First-principles data

At the PBEsol level, MgSi4 (No. 87) shows a DOS within ~0.2 eV of EF of 0.368 states/eV per atom, a free-carrier plasma energy averaged over all directions of 9.118 eV, a free-carrier plasma energy in the ab plane of 8.331 eV, a Drude plasma energy ħω_p along the c axis of 10.52 eV, a (ρλ)_avg over directions of 7.446 10⁻¹⁶ Ω m² and an in-plane ρλ product of 8.462 10⁻¹⁶ Ω m².

According to PBEsol, YAgTeSe (No. 35) has a CBM effective mass of 0.40 m_e.

At the optPBE-vdW level, MnPd2Pb (Fm-3m) (remark: without LO-TO splitting) shows a maximum zone-center phonon frequency (no LO-TO splitting) of 143 1/cm.

At the PET-OMat-S (machine-learned potential) level, Au4AgSn3 (No. 25) (uniaxially strained by +2% along [001], zero transverse strain) (remark: without LO-TO splitting) shows a maximum zone-center phonon frequency (no LO-TO splitting) of 161 1/cm.

At the r2SCAN+D3(BJ) level, Zr3S2Se4 (No. 156) shows a heat of formation of -1.68 eV/atom.

At the SCAN+rVV10 level, Sr2PdGe (No. 38) (in the Ba2PdGe lattice) shows a computed energy gap of 0.00 eV.

At the HSE06 level, ordered PtSi0.5Ge0.5 (No. 26) shows a DOS within ~0.4 eV of EF of 0.207 states/eV per atom, a GH of 64.48 GPa, a Young's modulus (Voigt–Reuss–Hill average) of 172.4 GPa, a highest Γ-point phonon frequency of the simulation cell of 393.6 1/cm, an alloy formation enthalpy from the Pnma parent compounds PtSi and PtGe of 14.22 meV per atom and a Voigt-Reuss-Hill Poisson ratio ν_VRH of 0.337.

At the PET-MAD-S 1.6 (machine-learned potential) level, Hf2Ir (No. 139) shows a GH of 49.59 GPa, a Young's modulus (Voigt–Reuss–Hill average) of 133.1 GPa, a single-crystal elastic constant C11 of 189.2 GPa, a single-crystal elastic constant C12 of 151.7 GPa, a single-crystal elastic constant C13 of 111.5 GPa and a single-crystal elastic constant C33 of 160.4 GPa.

At the HSE06 level, Nb4TiCN4 (No. 187) shows a computed energy gap of 0.00 eV.

According to r2SCAN, InBiS3 (Pnma) has an atomic volume of 24.5 A^3/atom.

According to HLE16, In2Si2S3O3 (No. 1) has a computed energy gap of 2.32 eV.

At the PBEsol level, Sn3Si6C (Imm2) (at 2 GPa) shows a lowest zone-center optical phonon frequency (negative if imaginary) of 51.08 1/cm.

At the HSE06 level, Ta2W2Ag (No. 139) shows a lowest zone-center optical phonon frequency (negative if imaginary) of 99.14 1/cm.

At the HSE06 level, LiBSe2 (No. 122) shows a computed energy gap of 2.86 eV.

At the r2SCAN level, Hg5Zn2Se7 (I-4m2) shows a lowest zone-center optical phonon frequency (negative if imaginary) of 11.24 1/cm, a mean phonon thermal conductivity κph at a temperature of 300 K of 0.638 W/m·K, a phonon thermal conductivity κph in the plane normal to c at room temperature of 0.755 W/m·K and an orientation-averaged phonon thermal conductivity at room temperature for isotopically pure material of 0.642 W/m·K.

At the PET-MAD-S 1.6 (machine-learned potential) level, SrCuSbF (No. 129) shows a bulk modulus of 56 GPa.

At the SevenNet-0 (machine-learned potential) level, ordered GaP0.2As0.2Sb0.6 (No. 160) (in the Al5PAsSb3 lattice) (remark: without LO-TO splitting) shows a maximum zone-center phonon frequency (no LO-TO splitting) of 317 1/cm.

At the r2SCAN level, ordered Cd0.4Zn0.6Te (No. 119) shows a heat of formation of -0.55 eV/atom.

According to MACE-MPA-0 (machine-learned potential), RuO2 (ruthenium dioxide) (No. 136) (sheared by +5.4% between the [110] and [001] axes) has a strain energy per atom of 8.224 meV per atom and a shearing stress (τ) of 4.425 GPa.

According to r2SCAN+D3(BJ)+SOC, Ba4BiAsO8 (No. 65) has a computed energy gap of 1.79 eV.

According to r2SCAN+rVV10, ordered Ti0.5Zr0.5Se0.5Te1.5 (No. 156) has a lowest zone-center optical phonon frequency (negative if imaginary) of 18.44 1/cm.

At the PBEsol level, BaRuFeO6 (P312) (remark: doubtful) shows a heat of formation of -1.61 eV/atom.

At the LAK level, L12 VPd3 (uniaxially strained by +2.25% along [111], zero transverse strain) (remark: not the ground state) shows a DOS within ~0.2 eV of EF of 1.246 states/eV per atom, an average vF of 2.549 10⁵ m/s, a near-EF spin polarization of 75.78 % and a largest on-site spin moment of 1.867 μ_B.

At the r2SCAN level, PdCu (R-3m) shows a lattice parameter a of 4.214 Å, a c of 5.160 Å, a theoretical density of 10.67 g/cm3, an average nearest-neighbour interatomic distance of 2.580 Å and a mean Cu–neighbor distance (8 nearest neighbors) of 2.580 Å.